Within DFT (r2SCAN), ZrTaB2 (P4/mmm) is found to have an enthalpy of formation of -0.58 eV/atom.
ordered CdSe₀.₅Te₀.₅ (P4̄m2, No. 115) was studied in bond-order (force field), where its GH equals 18.79 GPa, its Hill Young's modulus EH equals 49.28 GPa and its structural energy difference relative to the R3m form equals -8.98 meV/atom.
Sr2LaNbO6 (Pmm2) was studied in PET-OMat-S (machine-learned potential), where its volume per atom equals 18.1 Å3/atom.
LiTi₃S₆ (P3̄m1, No. 164) (+1% biaxial strain parallel to (0001)) was studied in PBE+D3(BJ), where its cell length a equals 3.400 angstrom, its unit-cell edge length c equals 17.08 angstrom, its mass density equals 3.330 g/cm3, its average nearest-neighbor distance ⟨dNN⟩ equals 2.431 angstrom, its shortest bond length from Li to its first coordination sphere equals 2.506 angstrom and its distance from Li to its farthest first-shell neighbor equals 2.506 angstrom.
Within DFT-PBEsol, Ti₃TlC (Pm3̄m, No. 221) (in the Ti₃AlC lattice) is found to have an average nearest-neighbor distance ⟨dNN⟩ of 2.242 angstrom and a ⟨dNN⟩ (Tl site, 12-fold coordination) of 2.928 angstrom.
SnSi₂ (P3m1, No. 156) was studied in PET-OMat-S (machine-learned potential), where its volume per atom equals 25.2 Å3/atom.
Within DFT-PBEsol, Li2BiNbO6 (R3) (-0.5% biaxial strain in the (0001) plane) (remark: doubtful) is found to have a harmonic mean of the directional hole effective masses of 2.429 m₀.
MnZrO₂Br₂ (Pmm2, No. 25) was studied in rev-vdW-DF2, where its highest spin magnetic moment among all atomic sites equals 4.349 Bohr magnetons.
GeSi3 (Fmm2) was studied in DFT-PBE, where its GH equals 44.24 GPa and its Hill Young's modulus EH equals 110.8 GPa.
HfMo₃N₄ (P2/m, No. 10) was studied in MS2, where its calculated band-gap energy equals 0.00 eV.
HfNCl (hafnium nitride chloride) (R3̄m, No. 166) was studied in PBE+D3(BJ), where its static εr equals 10.9.
ThNi₂Ge₂ (I4/mmm, No. 139) ((001) biaxial strain, ε∥ = +1.5%, ε⊥ = 0) was studied in DFT (r2SCAN), where its DOS within ~0.2 eV of EF equals 0.536 states/eV per atom, its E(ε) − E(0) equals 7.615 meV/atom and its direction-averaged in-plane stress σip (positive for tension) equals 4.646 GPa.
Within PW91, Cd₃SSeTe (P3m1, No. 156) is found to have a stiffness matrix element C44 of 12.62 GPa, a Poisson's ratio (Hill) of 0.371, a polycrystalline longitudinal elastic wave velocity vl of 3.501 km/s, a transverse elastic wave velocity in the polycrystal of 1.587 km/s and a Debye temperature ΘD from the average sound velocity of 170.3 K.
PbCoAsO₅ (C2/m, No. 12) was studied in DFT (r2SCAN), where its magnetization M equals 0.00 Bohr magnetons per atom.
Within DFT-PBEsol, ordered Hf₀.₇₅Zr₀.₂₅O₂ (P1, No. 1) (+0.5% biaxial strain parallel to (001)) is found to have an E(ε) − E(0) of 0.634 meV/atom and a direction-averaged in-plane stress σip (positive for tension) of 2.178 GPa.
MnInGaO₄ (R3m, No. 160) (in the CuInGaO₄ lattice) was studied in DFT-PBE, where its magnetization M equals 0.70 Bohr magnetons per atom.